DFT results

With r2SCAN meta-GGA, we obtain for the (20-1) surface of AgCu3F6 in C2/m (ending in 2 F over F, pattern: 1 of 2 that end so) an E_vac − EF of 4.97 eV.

With r2SCAN meta-GGA, we obtain for a neutral Zr vacancy in Cu3Au-type Ir3Zr (Zr-rich) an E_f (unrelaxed) of 6.85 eV and a change in net magnetic moment of 0.0 Bohr magnetons.